Computed values

crystal; space group; system; functional; remark; result
orthorhombic zinc diselenite; No. 60; F_O center, crystallographic site 4c, frac. coords. [0, 0.43, 0.25]; r2SCAN with HSE06 band edges; -; emission FWHM at 300 K for hole capture in charge state 0 0.72 eV
HfTiO4; I41/a; Al on Ti's site; DD-RSH-CAM; -; "(+1/-1) defect level above the top of the valence band 1.53 eV; (+1/-1) defect level below the bottom of the conduction band 4.43 eV"
Au2Al; Pnma; (001) surface, ending in Au over Au and Al; r2SCAN; -; surface formation energy 1.2 J/m2
2H-molybdenum disulfide; No. 194; (F_S–V_Mo) defect complex; HSE06; -; "Eb for F_S (q = +1) + V_Mo (q = -1) ⇌ (F_S-V_Mo) (q = 0) (> 0 is attractive) 2.15 eV; Eb for F_S (q = 0) + V_Mo (q = -1) ⇌ (F_S-V_Mo) (q = -1) (> 0 is attractive) 2.37 eV; Eb for F_S (q = 0) + V_Mo (q = -2) ⇌ (F_S-V_Mo) (q = -2) (> 0 is attractive) 2.22 eV"
hexagonal yttrium manganese germanide YMn6Ge6; No. 191; (10-11) facet, terminated by 2 Ge, with 3 Mn beneath; r2SCAN; -; direction-averaged surface stress (tensile positive) 0.4 N/m
orthorhombic Cu2SrGeSe4; No. 40; V_Ge center; r2SCAN with HSE06 band edges; further charges may be stable; "(-2/-3) defect level above the top of the valence band 1.48 eV; (-2/-3) defect level below the bottom of the conduction band 0.22 eV"
MgHg3Se4; I-42m; (101) surface, ending in half a plane of Hg over Se and Hg, from the bulk band edges; HSE06; -; electron affinity χ 5.7 eV
β-Ga2O3; C2/m; N on O's site next to Ti on Ga's site; HSE06; N_O–Ti_Ga(+4) may not be converged; "metastable (+4/+3) defect level above the top of the valence band 1.27 eV; metastable (+4/+3) defect level below the bottom of the conduction band 2.91 eV"
monoclinic sodium gold bromide NaAuBr4; No. 14; -; r2SCAN+rVV10; -; "theoretical direct gap Eg^dir 1.31 eV; theoretical band gap including spin-orbit coupling 1.22 eV"
monoclinic niobium tetrachloride; No. 12; (100) facet, Cl-terminated, with Cl and 2 Cl beneath, from the bulk band edges; r2SCAN+rVV10; -; ionization potential 6.6 eV
Ca2ZrTiSi2O10; P-1; Al on Zr's site, in the growth that favours it most; r2SCAN with HSE06 band edges; -; "E_form at the VBM (q = +1) 0.86 eV; E_form at the VBM (q = 0) 1.84 eV; E_form at the VBM (q = -1) 3.21 eV"
ZnC2O4; P21/c; (001) surface, ending in O over O and C; r2SCAN; -; "occupied surface-state energy relative to the VBM 0.10 eV; direction-averaged surface stress (tensile positive) 0.6 N/m"
quartz-type BAsO4; P3121; Cl on O's site, site 6c at 0.13 0.72 0.29, in the growth that favours it most; r2SCAN with HSE06 band edges; -; formation energy ΔEf with the Fermi level at the center of the bandgap 3.08 eV
tetragonal silver magnesium indium selenide AgMg2InSe4; No. 121; V_Ag (q = 0) center, under silver-rich conditions; r2SCAN+rVV10; -; unrelaxed defect formation energy 1.63 eV
monoclinic cobalt metaborate; No. 15; -; r2SCAN+U; -; theoretical direct gap Eg^dir 3.17 eV
Ba5V1.25Cr3.75O14; No. 12; substitutionally disordered alloy; r2SCAN+U; The cell didn't keep the structure that is given, since the atoms of one kind of site moved 0.09 Å together, so its values are those of a distorted form; "mean bond length dav(V–O) 1.89 Å; mean bond length dav(Cr–O) 1.93 Å"